Crystal	Case	Functional	Remark	Result
methylated amorphous SiO2 (a model of SiOCH), with 2.8 Si-CH3 and 1.4 OH per nm²	reaction O-[C3H9Si]* + Ru(EtCp)(NC4H4) → O-Ru(NC4H4)* + [C3H9Si]EtCp (Ru(EtCp)(NC4H4) = (ethylcyclopentadienyl)(pyrrolyl)ruthenium) at a full inhibitor layer of (dimethylamino)trimethylsilane (bound by SiMe3(NMe2) + H* → SiC3H9* + C2H7N; 0.7 per nm²), 1.45 nm² cell	ωB97M-V//r2SCAN+rVV10	not checked against measurements; a higher saddle may lie on the way; from a constrained structure, not a true saddle; one patch of a glass that a learned potential made; the slab may have a lower form	transition-state level, with the zero of energy at the separated reactants 3.96 eV; barrier height measured from the adsorbed state 4.74 eV
clean (0001) surface of ruthenium	reaction [C2H5S]* + HfCl4 → Cl* + [C2H5S]HfCl3 at a full inhibitor layer of ethanethiol (bound by EtSH → C2H5S* + ½ H2; 6.3 per nm²), 1.57 nm² cell	optB88-vdW//r2SCAN+rVV10	not checked against measurements; from a constrained structure, not a true saddle	transition-state level, with the zero of energy at the separated reactants 1.26 eV; barrier height measured from the adsorbed state 1.69 eV
clean (110) surface of tungsten	reaction MoCl5 → MoCl4* + Cl* at a full inhibitor layer of butylphosphonic acid (bound by BuPO3H2 → PC4H10O3* + ½ H2; 5.4 per nm²), 1.48 nm² cell	optB88-vdW//r2SCAN+rVV10	not checked against measurements; an unconfirmed saddle	transition-state level, with the zero of energy at the separated reactants -0.82 eV; shift of the transition-state energy by the inhibitor, inhibited less uninhibited surface, each at its best site 5.17 eV
amorphous Si3N4 with 4.3 NH2 and 4.3 NH per nm²	reaction N-[C3H7Cl2Si]* + Hf(NMe2)4 → N-Hf(NMe2)3* + [C3H7Cl2Si]NMe2 (Hf(NMe2)4 = tetrakis(dimethylamido)hafnium) at a full inhibitor layer of trichloro(propyl)silane (bound by Si(nPr)Cl3 + H* → SiC3H7Cl2* + HCl; 2.6 per nm²), less one molecule per cell,, 1.16 nm² cell	rev-vdW-DF2//r2SCAN+rVV10	not checked against measurements; a higher saddle may lie on the way; from a constrained structure, not a true saddle; its edge-sharing tetrahedra may be unusually reactive; one patch of a glass that a learned potential made; the slab has a lower form	transition-state level, with the zero of energy at the separated reactants 2.40 eV; barrier height measured from the adsorbed state 2.96 eV
amorphous HfO2 with 6.7 OH/nm²	reaction O-H* + Ru(EtCp)2 → O-Ru(EtCp)* + EtCpH (Ru(EtCp)2 = bis(ethylcyclopentadienyl)ruthenium) at a full inhibitor layer of butanethiol (bound by BuSH + OH* → C4H9S* + H2O; 3.3 per nm²), less one molecule per cell,, 1.19 nm² cell	ωB97M-V//r2SCAN+rVV10	not checked against measurements; a lower path may exist; one patch of a glass that a learned potential made	transition-state level, with the zero of energy at the separated reactants 1.38 eV; barrier height measured from the adsorbed state 2.57 eV; shift of the transition-state energy by the inhibitor, inhibited less uninhibited surface, each at its best site 0.47 eV
amorphous Al2O3 with 7.2 OH per nm²	reaction [C5H7O2]* + Mo(NMe2)4 → NMe2* + [C5H7O2]Mo(NMe2)3* (Mo(NMe2)4 = tetrakis(dimethylamido)molybdenum) at a full inhibitor layer of acetylacetone (enol) (bound by Hacac + OH* → C5H7O2* + H2O; 3.6 per nm²), 1.11 nm² cell	HSE06-D3(BJ)//r2SCAN+rVV10	not checked against measurements; a higher saddle may lie on the way; from a constrained structure, not a true saddle; one patch of a glass that a learned potential made; the slab has a lower form	transition-state level, with the zero of energy at the separated reactants 1.96 eV; barrier height measured from the adsorbed state 2.65 eV
amorphous SiBCN with 8 at.% H (Si28B24N54C8H10 model)	reaction B-C + NH3 → B-NH2 + H-C of one molecule with one B-C bond, mean over 3 typical bonds	rev-vdW-DF2 on r2SCAN+rVV10 geometries	barely checked against measurements; the glass is a bond-switching model; this glass's gap and easiest reactions may be those of defects; probably about 0.2 eV too low, to judge by coupled cluster on molecules	E_TS (vs. free gas + empty glass) 1.81 eV
bare Mo(110)	reaction [C5H13O2Si]* + Hf(NMe2)4 → NMe2* + [C5H13O2Si]Hf(NMe2)3* (Hf(NMe2)4 = tetrakis(dimethylamido)hafnium) at a full inhibitor layer of trimethoxy(propyl)silane (bound by Si(nPr)(OMe)3 → SiC5H13O2* + CH2O* + ½ H2; 2.0 per nm²), 1.54 nm² cell	optB88-vdW//r2SCAN+rVV10	not checked against measurements; an unconfirmed saddle	transition-state level, with the zero of energy at the separated reactants 1.56 eV; barrier height measured from the adsorbed state 2.54 eV
amorphous TiO2 with 4.1 OH per nm²	reaction [C5H5N]H* + Hf(NMe2)4 → [C5H5N]Hf(NMe2)3* + HNMe2 (Hf(NMe2)4 = tetrakis(dimethylamido)hafnium) at a full inhibitor layer of pyridine (bound by pyridine + H* → C5H6N*; 1.4 per nm²), 1.46 nm² cell	rev-vdW-DF2//r2SCAN+rVV10	not checked against measurements; a lower path may exist; one patch of a glass that a learned potential made; the reference layer relaxed to a lower form; the top may be a constrained point on the way into the layer	transition-state level, with the zero of energy at the separated reactants -0.47 eV
clean (100)-oriented TiN surface	reaction [C8H10N]* + Ru(EtCp)2 → EtCp* + [C8H10N]Ru(EtCp)* (Ru(EtCp)2 = bis(ethylcyclopentadienyl)ruthenium) at a full inhibitor layer of N,N-dimethylaniline (bound by PhNMe2 → C8H10N* + ½ H2; 2.2 per nm²), 1.78 nm² cell	optB88-vdW//r2SCAN+rVV10	not checked against measurements; from a constrained structure, not a true saddle	transition-state level, with the zero of energy at the separated reactants 5.99 eV
porous organosilicate glass (SiCOH) with two methyl groups to three Si (modelled as Si27C18O45H54)	reaction Si-CH3 + H2O → Si-OH + CH4 of one molecule with one Si-CH3 bond, at one 1.84 Å bond picked for a low product, with the attacked Si bonded to 3 O and 1 C, and the leaving C to 3 H and 1 Si at angles of 110°, 111° and 111° to the bond	rev-vdW-DF2 on r2SCAN+rVV10 geometries	barely checked against measurements; the glass is a bond-switching model; probably about 0.2 eV too low, to judge by coupled cluster on molecules	E_TS (vs. free gas + empty glass) 1.83 eV; activation barrier ΔE‡ referenced to the molecule's most stable precursor state at the bond 1.93 eV
clean (111) surface of copper	reaction [C4H9S]* + CoCp2 → C5H5* + [C4H9S]Co(C5H5) (CoCp2 = bis(cyclopentadienyl)cobalt) at a full inhibitor layer of butanethiol (bound by BuSH → C4H9S* + ½ H2; 6.1 per nm²), less one molecule per cell,, 1.48 nm² cell	rev-vdW-DF2//r2SCAN+rVV10	not checked against measurements; a lower path may exist; an inhibitor lifts off the surface, over an unknown barrier; an unconfirmed saddle	transition-state level, with the zero of energy at the separated reactants 2.38 eV; barrier height measured from the adsorbed state 2.77 eV